DFT results

Q: What does r2SCAN give for Sr₂BC₂N₂(CN) (#160)?
A: The net spin moment is 0.00 Bohr magnetons per atom.

Q: What does r2SCAN+U give for RbMnO₂ (#122)?
A: The net spin moment is 1.00 Bohr magnetons per atom.

Task: estimate the r2SCAN result for anti-bixbyite triberyllium dinitride.
Answer: net spin moment 0.00 Bohr magnetons per atom

Task: estimate the r2SCAN result for CsFeHgAs (#129).
Answer: net spin moment 0.00 Bohr magnetons per atom

Q: What does r2SCAN give for CsRuSe2 (Fddd)?
A: The net spin moment is 0.00 Bohr magnetons per atom.

Task: estimate the r2SCAN+rVV10 result for Bi₂HgTe₄ (#164).
Answer: net spin moment 0.00 Bohr magnetons per atom

Q: What does r2SCAN give for yttrium selenide fluoride (YSeF) (#62)?
A: The net spin moment is 0.00 Bohr magnetons per atom.

Task: estimate the r2SCAN result for NaReO4 (P4/nbm).
Answer: net spin moment 0.00 Bohr magnetons per atom

Q: What does PBE give for RbCa₂IO₆ (#162)?
A: The net spin moment is 0.00 Bohr magnetons per atom.

Task: estimate the r2SCAN result for Th₃IrPt₂Al₃ (#189).
Answer: net spin moment 0.00 Bohr magnetons per atom

Task: estimate the r2SCAN+rVV10 result for TlLu2CuS4 (R3m).
Answer: net spin moment 0.00 Bohr magnetons per atom

Task: estimate the PBE result for TiOs₂Si₂ (#139).
Answer: net spin moment 0.00 Bohr magnetons per atom

Task: estimate the r2SCAN result for tantalum tetraboride (TaB₄) (#194).
Answer: net spin moment 0.00 Bohr magnetons per atom

Task: estimate the r2SCAN result for CuAuCdZn (#129).
Answer: net spin moment 0.00 Bohr magnetons per atom

Q: What does r2SCAN+rVV10 give for NiTcO₃ (#161)?
A: The net spin moment is 0.00 Bohr magnetons per atom.

As measured, CuCr2Te4 (Fd-3m) has a saturation moment per atom of 0.704 μB (normal spinel).
Q: What does r2SCAN+rVV10 give for spinel CuCr₂Te₄?
A: The net spin moment is 0.79 Bohr magnetons per atom.